Formula, Symmetry, Theory, VBM depth below vacuum [eV]
(110) In₂SbP surface, I4̄2d, r2SCAN+rVV10, 5.08
(011̄2) Ra₃Lu₄O₉ surface, R3̄m, r2SCAN meta-GGA, 3.93
(010) AgCdAlTe₃ surface, Cm, r2SCAN meta-GGA, 5.42
(100) rocksalt magnesium selenide surface, -, r2SCAN meta-GGA, 5.52